DFT results

We ran HSE06 on the complex formed by a manganese dopant on a gallium site and a sulfur dopant on a nitrogen site in wurtzite GaN in P63mc (charge 0, spin 5/2, about Cs symmetry, nucleus: Ga with 4 N at 1.91 to 1.96 Å, 3.22 Å from the atom with the most spin, mean of 2 alike) and found that its ⁶⁹Ga quadrupolar coupling constant CQ is -9.87 MHz, its η_EFG is 0.67, its site spin magnetisation (Voronoi-cell integration) is 0.008 electrons, its Ns↑ − Ns↓ in the atom's PAW sphere is 0.003 electrons, its atomic p spin population ρp (PAW sphere) is 0.003 electrons and its d-orbital spin population in the atom's PAW sphere is 0.002 electrons.